| Formula | Symmetry | Case | Functional | Remark | Result |
|---|---|---|---|---|---|
| c-boron nitride | - | Co_{B}, neutral defect with 2 unpaired electrons | HSE06 | rough, as its electronic state depends on the k-points | Co–N distance to the 4 nearest N neighbors 1.77 Å |
| hexagonal gallium(III) nitride | - | Re_{Ga}, defects with charge +2 and 2 unpaired electrons, no phonon scattering by free carriers, mean over crystal directions | PBEsol (partly with r2SCAN force constants) + T-matrix and Boltzmann transport | the same calculation in r2SCAN missed its lab check on dopants that give free carriers; the defect's scattering is probably a little low; leaves out scattering by the defect's spin or reorientation; from a small supercell, whose images affect the defect strongly | defect concentration nd that lowers κL by 10% at 300 K 3.1e+18 per cm³; defect concentration nd that lowers κL by 50% at 300 K 4.7e+19 per cm³ |
| otherwise uncovered (10-10) surface of InN | - | reaction NH2* → NH* + H* (decomposition of an adsorbed fragment; the group's H moves to a surface N atom that is three or more bonds from its site, and its N atom bonds to a surface In atom that is two bonds from its site) at two bonded surface atoms (In-NH2 and N-H), A = 1.61 nm² per surface cell | transition-state theory on r2SCAN+rVV10 | this method missed its lab check on barriers; the surface rearranged as it relaxed | log10 k (k in s⁻¹) at 400 °C 3.2; log10 k (k in s⁻¹) at 550 °C 5.0; log10 k (k in s⁻¹) at 700 °C 6.2 |
| amorphous HfO2 on monolayer WS2 | - | Hf atom (bonded to 6 O at 2.00 to 2.43 Å and 1 Cl at 2.44 Å; bonded to the added Cl; 2.6 Å into the amorphous HfO2 from the interface) at an O dangling bond (backed by two Hf) with Cl in place of the O (charge 0; 1.0 Å into the amorphous HfO2 from the interface) in a stack | HSE06 on HSE06+D3(BJ) geometries | one small model of the interface | q_Hf (IAO, ground state) 1.40 e |
| a rearranged form of amorphous Si3N4 with F and NH, after adsorbing 3.4 HF per nm² | - | 1.16 nm² cell | r2SCAN+rVV10 | a rebuilt layer, which a real surface needn't reach; from a provisional projection; one patch of a glass that a learned potential made | initial-state average ICOHP of the back bonds to N left unbroken, for surface Si that gains 1 added F neighbors -8.01 eV; average Si-N back-bond ICOHP after surface modification (unbroken bonds, surface Si with 1 added F) -8.38 eV |
| bixbyite In2O3 | Ia-3 | N on O's site next to Zn on In's site, charge +3, spin 1/2, on the In site with 6 O at a mean 2.19 Å, about C1 symmetry, nucleus: O with 1 N at 1.33 Å and 2 In at 2.29 to 2.31 Å, 1.33 Å from the atom with the most spin, mean of 2 alike | DD-PBE0 on HSE06 geometries | - | isotropic ¹⁷O hyperfine constant A_iso -16.1 MHz; ¹⁷O anisotropic HFCC A_aniso (A∥ = A_iso + 2A_aniso) -28.3 MHz; ¹⁷O nuclear quadrupole coupling e²Qq/h -11.6 MHz; spin density integrated over the atom's Voronoi cell 0.154 electrons |
| gaseous TiH4 | - | name: titanium tetrahydride | B2GP-PLYP-D3(BJ)//ωB97X-D3(BJ) | this method's mean absolute error is over its lab check's limit | adiabatic electron affinity (AEA) 1.63 eV |
| ruthenium monoaluminide | Pm-3m | vacancy-assisted Rh migration, substituting for Al, as a complex with a vacant Al site | optB86b-vdW on r2SCAN geometries | not checked against measurements; a lower, disordered structure isn't counted; the vacancy wasn't relaxed in its final electronic state; in the lowest pair an atom of Ru has filled the Al vacancy and left its own site empty | vacancy–solute binding energy, positive for attraction 0.80 eV |
| near-interfacial V_O defect containing 2 added Cl atoms, a-Al2O3 on a-InGaZnO4 | - | 0.6 Å deep in a-Al2O3, measured from interface 1 | r2SCAN | one site in one model; a lower structure may be missing; its depth differs with its charge; not checked against measurements | EB (positive = exothermic binding) from 2 atomic Cl, same charge +2 on both sides of the reaction 1.02 eV; binding energy against dissociation into 2 free Cl atoms (positive = bound), at EF = EV of amorphous InGaZnO4 1.02 eV |
| the reaction Al(CH3CH(CH2)CH3)2* + ZrF4* → Al(CH3CH(CH2)CH3)2F* + ZrF3* on Al-terminated D023-ZrAl3(110) | - | - | harmonic transition-state theory on r2SCAN+rVV10//rev-vdW-DF2 | the same calculation in rev-vdW-DF2 missed its lab check on barriers; the saddle has no imaginary mode on a rigid slab | log10 of the forward rate constant in site⁻¹ s⁻¹ at 200 °C and unit coverages 3.1; log10 of the forward rate constant in site⁻¹ s⁻¹ at 300 °C and unit coverages 5.0; log10 of the forward rate constant in site⁻¹ s⁻¹ at 400 °C and unit coverages 6.3; log10 kb (s⁻¹ per site, unit coverages) at 300 °C 9.3 |
| gas-phase protolysis Si(CH3)3(N(CH3)2) + CH3CH2OH → Si(CH3)2(N(CH3)2)(OCH2CH3) + CH4 | - | - | ωB97M-V//ωB97X-D3(BJ) | this method missed its lab check on activation energies | Δ‡H at 298 K (singlet PES, referenced to separated reactants) 171.4 kJ/mol |
| dehydroxylated α-quartz SiO2(0001) with siloxane bridges | - | etch step (*O)3SiF + HF(g) + H2O(g) → (*O)2SiF2 + *OH + H2O(g) (HF breaking the Si-O back bond, with H2O as the proton's relay; once the site has reacted with 1 HF), simulation cell of 1.44 nm² | r2SCAN+rVV10 | not checked against measurements; a better way to the gas may need less | desorption energy E_des of the volatile product 0.54 eV |
| zirconium-doped wurtzite ZnO (4.17% of the cation sites) with 4.17% compensating cation vacancies | - | σ = 0, single SQS configuration, Zn44Zr2O48 | PBEsol | not checked against measurements | a-axis lattice parameter 3.250 Å; unit-cell dimension along the c axis 5.163 Å |
| CH3CH2CH3 on Al-terminated Ni2Al3(10-11) | - | - | rev-vdW-DF2 | - | d(C–C) in the adsorbate 1.52 Å |
| hydrogen-containing amorphous carbon (36 at.% H, cell formula C96H54) | - | reaction C-C + HBr → C-Br + H-C of one molecule with one C-C bond, encounter complex, one 1.58 Å C–C bond taken as typical, attacked C bonded to 2 H and 2 C, leaving C to 1 H and 3 C angled at 101°, 106°, 113° from the bond | r2SCAN+rVV10 | the glass is a bond-switching model | distance of the leaving C from the C under attack 1.58 Å; distance from the molecule-derived Br to the attacked C site 3.38 Å; Br(molecule)–H(transferred) distance 1.44 Å; distance between the leaving-group carbon and the transferring hydrogen 3.70 Å |
| GaF3(01-12) slab at its fivefold-coordinated site | - | reaction Ga* + 3 F* + 2 H2O(g) → Ga vacancy + GaF(OH)2(g) + 2 HF(g) at a top Ga atom (originally bonded to 5 F), surface area of 2.01 nm² per cell | rev-vdW-DF2//r2SCAN+rVV10 | r2SCAN+rVV10 missed its lab check on which materials etch | overall reaction energy per atom removed 4.07 eV |
| Si(110) topped by SiO2 and then HfO2 | - | Si dangling bond (backed by three Si, a centre of the Pb family) near the interface, 0.6 Å inside the Si from interface 4, where its bottom (110) surface meets SiO2 | HSE06 | one site in one model; this method failed its lab check | (+1/0) charge transition level above the Si VBM 0.00 eV; (0/-1) charge transition level above the Si VBM 0.89 eV |
| chlorinated α-Al2O3(0001), with 5.1 terminal Cl and 5.1 bridging OH per nm² | - | surface O atom (bonded to 3 Al, and to Ti of the adsorbate; 2.6 Å below the adsorbate-free surface's top heavy atom; one of 3 alike) beside the adsorbed product of the step O-H* + Ti(OiPr)4 → O-Ti(OiPr)3* + iPrOH, coverage 0.73 per nm² | r2SCAN+rVV10 | the product may have lower forms | smallest bond length d(O–Al) 1.79 Å; largest bonded O–Al distance 2.00 Å; d(O–Ti_ads) 2.19 Å |
| bare W(110) slab | - | Br atom (bonded to H, and to 2 W of the surface) of intact adsorbed HBr, at a coverage of 0.88/nm² | RPBE ΔSCF on r2SCAN+rVV10 geometries | its lab check passed, but had no case like this; at best metastable, as a reacted form is lower | Br 3d5/2 core-level binding energy relative to EF (calibrated against one experimental peak) 71.00 eV |
| gaseous NiH | - | name: nickel monohydride | G0W0@ωB97X-D3(BJ)//ωB97X-D3(BJ) | not checked against measurements | ionization energy of occupied level 1, counted from the highest, degenerate levels grouped 7.9 eV; ionization energy of occupied level 2, counted from the highest, degenerate levels grouped 8.7 eV; ionization energy of occupied level 3, counted from the highest, degenerate levels grouped 9.4 eV; ionization energy of occupied level 4, counted from the highest, degenerate levels grouped 10.3 eV; ionization energy of occupied level 5, counted from the highest, degenerate levels grouped 11.0 eV; ionization energy of occupied level 6, counted from the highest, degenerate levels grouped 11.0 eV |
| a-In-Zn-O (cation ratio In:Zn = 1:5) | - | Zn atom (bonded to 4 O; 3.97 Å from the defect) at an O vacancy holding one H (charge -1; as H on metal; the missing O was bonded to 4 Zn; nearest metals Zn at 1.7 Å, Zn at 1.8 Å, Zn at 1.9 Å, Zn at 2.1 Å and Zn at 3.2 Å) | HSE06 on r2SCAN geometries | such values missed their lab check; a learned potential made the glass; it may ionize in a larger cell; metals trap two of the electrons, and in HSE06 such forms are almost never as stable as charge +1 | electric quadrupole interaction constant C_Q(⁶⁷Zn) 21.3 MHz |
| Ti30Si45N25 (amorphous) | - | melt-and-quench method | PBEsol | a learned potential made the glass | typical nearest-neighbor distance rNN among N atoms 2.70 Å; typical separation between each N atom and its closest Ti atom 1.99 Å; typical separation between each N atom and its closest Si atom 1.80 Å; typical nearest-neighbor distance rNN among Ti atoms 2.86 Å; typical separation between each Ti atom and its closest Si atom 2.59 Å; typical nearest-neighbor distance rNN among Si atoms 2.39 Å |
| diffusion of the pair of substitutional Cl and a vacancy on Al sites along the Σ3 (112)[1-10] symmetric tilt grain boundary in CsCl-type IrAl | - | - | r2SCAN | not checked against measurements | defect segregation energy with respect to bulk IrAl (negative = bound) -0.43 eV |
| a-In-Zn-O (cation ratio In:Zn = 2:1) | - | O atom (bonded to 4 In; 3.29 Å from the defect) at an O vacancy holding two H (charge +2; as one H on metal and a hydroxyl; the missing O was bonded to 2 In and 2 Zn; nearest metals Zn at 2.2 Å, In at 2.2 Å, Zn at 2.3 Å, In at 2.6 Å and In at 2.9 Å) | HSE06 on r2SCAN geometries | such values missed their lab check; a learned potential made the glass; includes a lasting rearrangement of the glass | C_Q(¹⁷O) -1.67 MHz |